DFT results

intermetallic NbRu6Al5 in C2/m, lead dopant on an aluminum site (site 3 of 3), 1 in 10 | MS-PBEl | density of states within about 0.4 eV of the Fermi level 0.590 states/eV per atom
palladium bismuth selenide (Pd5BiSe2) in I4/mmm, 2D sheet, 1 layer | r²SCAN+D3(BJ) | calculated band gap 0.0 eV
barium zinc oxide (Ba2ZnO3) in C2/c | HSE06 hybrid DFT | calculated widest gap near the Fermi level 4.418 eV | calculated gap between filled and empty levels 4.418 eV
MgZn2Te3 in P21, Al substituting for Mg, 1 in 4 | SG4 | calculated widest gap near the Fermi level 1.260 eV | calculated gap between filled and empty levels 0.000 eV
molybdenum tetrabromide (MoBr4) in C2/m, neutral bromine monovacancy (site 2 of 3), 30-atom cell, Mo-rich | r2SCAN meta-GGA (remark: doubtful: it includes the strain energy of another functional's geometry) | defect formation energy 0.9 eV
Mn2FeC6N6 in P-31m, neutral nitrogen monovacancy, 30-atom cell | r2SCAN meta-GGA | net spin moment of the cell 3 μB | largest spin moment on one atom 4.448 μB
PTO (PbTiO3) in P21/m, neutral oxygen monovacancy (1-fold site), 30-atom cell | r2SCAN meta-GGA | calculated widest gap near the Fermi level 1.880 eV | calculated gap between filled and empty levels 1.111 eV
intermetallic Pt2Au2Cu3 in P-1, indium dopant on a gold site, 1 in 8 | DFT (PBEsol) | density of states within about 0.4 eV of the Fermi level 0.425 states/eV per atom